Ir<sub>10</sub>CoNi (I4/mmm)
functional: DFT-PBEsol
energy of mixing ΔE<sub>mix</sub> (reference states: Ir<sub>5</sub>Ni and Ir<sub>5</sub>Co, both in space group P4/mmm): 5.713 meV atom⁻¹
Hill-averaged Poisson ratio: 0.246
polycrystalline P-wave velocity: 5.527 km/s
speed of sound (shear waves, polycrystal): 3.208 km/s
elastic-constant Debye temperature T<sub>D</sub>: 445.2 K